Task: estimate the SOGGA result for neutral H$_{\mathrm{i}}$ in Ta$_{5}$Ru$_{6}$Cu in Immm, No. 71 (24-site supercell).
Answer: density of states within about 0.4 eV of the Fermi energy 0.586 states/eV per atom

Q: What does r²SCAN give for RuCoAg2 in P-3m1?
A: The density of states within about 0.4 eV of the Fermi energy is 0.703 states/eV per atom, the spin polarization around the Fermi energy is -42.23 % and the largest atomic spin magnetic moment is 1.989 μ_B.

Task: estimate the HSE06 result for Pd3PtGe2 in C2/c.
Answer: density of states within about 0.4 eV of the Fermi energy 0.158 states/eV per atom

Q: What does MGGAC give for CuAl$_{7}$ in Fm$\bar{3}$m, No. 225 (remark: doubtful: the k-mesh, or the interpolation on it, may be too coarse)?
A: The density of states within about 0.4 eV of the Fermi energy is 0.287 states/eV per atom.

Task: estimate the HSE06 result for zirconium disilicide in Cmcm, No. 63.
Answer: density of states within about 0.4 eV of the Fermi energy 0.195 states/eV per atom

Q: What does BEEF-vdW give for B$_{\mathrm{C}}$ (site 3 of 5) in Nb$_{2}$Si$_{3}$C$_{5}$ in P3m1, No. 156 (substituted fraction x = 1/20)?
A: The density of states within about 0.4 eV of the Fermi energy is 0.346 states/eV per atom.

Task: estimate the HISS result for Ca$_{\mathrm{La}}$ in La$_{4}$Sn$_{3}$ in I$\bar{4}$3d, No. 220 (6.25% Ca doping) (remark: doubtful).
Answer: density of states within about 0.4 eV of the Fermi energy 0.347 states/eV per atom

Q: What does BLYP give for neutral H$_{\mathrm{i}}$ in NiCu$_{6}$Zn in P4/mmm, No. 123 (32-site supercell)?
A: The density of states within about 0.4 eV of the Fermi energy is 0.329 states/eV per atom.

Q: What does PBEsol give for neutral Ni$_{\mathrm{Al}}$ (next to 8 Al and 4 Mo) in Mo$_{2}$NiAl$_{5}$ in P4/mmm, No. 123 (32-site supercell)?
A: The density of states within about 0.4 eV of the Fermi energy is 0.754 states/eV per atom.

Q: What does PBEsol give for YNi$_{3}$Si$_{3}$ in I4/mmm, No. 139?
A: The density of states within about 0.4 eV of the Fermi energy is 0.375 states/eV per atom.

Task: estimate the SG4 result for LaNiAuSn$_{2}$ in Cmme, No. 67.
Answer: density of states within about 0.4 eV of the Fermi energy 0.434 states/eV per atom

Q: What does PBEsol give for a neutral H interstitial in Sr6AgIn in C2/m (32-atom cell)?
A: The density of states within about 0.4 eV of the Fermi energy is 0.937 states/eV per atom.

Q: What does PBEsol give for Pt$_{7}$In$_{3}$ in P$\bar{1}$, No. 2?
A: The density of states within about 0.4 eV of the Fermi energy is 0.537 states/eV per atom.

Task: estimate the HSEsol result for Ti$_{5}$ReMo$_{2}$ in Pmm2, No. 25.
Answer: density of states within about 0.4 eV of the Fermi energy 0.896 states/eV per atom and formation energy referenced to the Pmm2 phases of Ti$_{5}$Mo$_{3}$ and Ti$_{5}$Re$_{3}$ 1.652 meV/atom

Q: What does HSE12 give for neutral V$_{\mathrm{Mn}}$ in MnFeCo$_{2}$ in I$\bar{4}$m2, No. 119 (32-site supercell) (remark: doubtful: the run may have ended in a false, metastable or unconverged electronic or spin state)?
A: The density of states within about 0.4 eV of the Fermi energy is 0.184 states/eV per atom, the spin polarization around the Fermi energy is -7.35 % and the total spin magnetic moment of the cell is 72.57 μ_B.

Q: What does PBEsol give for Ta2CuAl5 in P4/mmm?
A: The density of states within about 0.4 eV of the Fermi energy is 0.538 states/eV per atom.

Task: estimate the PBEsol result for Sn$_{\mathrm{Ga}}$ (site 3 of 3) in Ca$_{2}$Zn$_{3}$Ga$_{4}$Si in C222, No. 21 (substituted fraction x = 1/12).
Answer: density of states within about 0.4 eV of the Fermi energy 0.265 states/eV per atom

Task: estimate the BLYP result for neutral Ag$_{\mathrm{Pt}}$ in CaPt$_{4}$Ag in F$\bar{4}$3m, No. 216 (24-site supercell).
Answer: density of states within about 0.4 eV of the Fermi energy 0.552 states/eV per atom

Q: What does r²SCAN give for Pt6NbAl8 in Cm (close pair)?
A: The density of states within about 0.4 eV of the Fermi energy is 0.315 states/eV per atom and the binding energy E$_{b}$ of the defect pair (negative for attraction) is -0.639 eV.

Q: What does PBEsol give for MoAl$_{12}$ in Im$\bar{3}$, No. 204?
A: The density of states within about 0.4 eV of the Fermi energy is 0.341 states/eV per atom.

Task: estimate the HISS result for Cd$_{\mathrm{In}}$ in ZrRhNiIn in F$\bar{4}$3m, No. 216 (substituted fraction x = 1/8).
Answer: density of states within about 0.4 eV of the Fermi energy 0.553 states/eV per atom

Task: estimate the HSE03 result for TiCu$_{2}$Al in P6$_{3}$/mmc, No. 194.
Answer: density of states within about 0.4 eV of the Fermi energy 0.354 states/eV per atom

Q: What does r²SCAN give for In$_{\mathrm{Sn}}$ (site 2 of 3) in AuCu$_{2}$Sn$_{3}$ in P$\bar{3}$m1, No. 164 (substituted fraction x = 1/18)?
A: The density of states within about 0.4 eV of the Fermi energy is 0.316 states/eV per atom.

Task: estimate the r²SCAN result for Pt6Ga8Ge in R-3.
Answer: density of states within about 0.4 eV of the Fermi energy 0.205 states/eV per atom

Q: What does optB88-vdW give for Bi substituting for Te in Hf2Se3Te in C2/m (1 in 4)?
A: The density of states within about 0.4 eV of the Fermi energy is 0.221 states/eV per atom.

Task: estimate the PBEsol result for Ba$_{3}$Au$_{4}$Al$_{4}$ in I$\bar{4}$2m, No. 121.
Answer: density of states within about 0.4 eV of the Fermi energy 0.644 states/eV per atom

Task: estimate the HSE06+D3(BJ) result for neutral V$_{\mathrm{Zr}}$ (site 2 of 3) in Zr$_{5}$P$_{2}$S$_{4}$ in R$\bar{3}$m, No. 166 (33-site supercell).
Answer: density of states within about 0.4 eV of the Fermi energy 0.309 states/eV per atom

Task: estimate the r²SCAN result for Sr$_{\mathrm{La}}$ in La$_{3}$Ru$_{2}$ in R$\bar{3}$c, No. 167 (substituted fraction x = 1/18).
Answer: density of states within about 0.4 eV of the Fermi energy 0.597 states/eV per atom

Task: estimate the HSE06 result for Au$_{\mathrm{Ag}}$ (site 2 of 5) in Ag$_{5}$CuSn$_{2}$ in Fmm2, No. 42 (substituted fraction x = 1/20).
Answer: density of states within about 0.4 eV of the Fermi energy 0.241 states/eV per atom

Q: What does r²SCAN give for a neutral La-on-In antisite in CaLa2In in P4/mmm (32-atom cell)?
A: The density of states within about 0.4 eV of the Fermi energy is 1.089 states/eV per atom.

Q: What does r2SCAN+rVV10 give for a neutral Ti-on-Ta antisite in TiTaCo4Pt2 in Pmm2 (32-atom cell) (remark: doubtful)?
A: The density of states within about 0.4 eV of the Fermi energy is 0.497 states/eV per atom, the spin polarization around the Fermi energy is -75.95 %, the total spin magnetic moment of the cell is 11.99 μ_B and the largest atomic spin magnetic moment is 1.447 μ_B.

Q: What does PBEsol give for Cs3KHf4Te8 in R3m?
A: The density of states within about 0.4 eV of the Fermi energy is 0.452 states/eV per atom and the formation energy referenced to the R3m phases of KHfTe$_{2}$ and CsHfTe$_{2}$ is 6.267 meV/atom.